| compound | symmetry | method | remark | energy of mixing from WMoO6 and CrMoO6 in the P21 structure [meV/atom] |
|---|---|---|---|---|
| triclinic CrWMo₂O₁₂ | P1 | PBEsol | doubtful: the cell and its end members may not have kept one structure | 7.929 |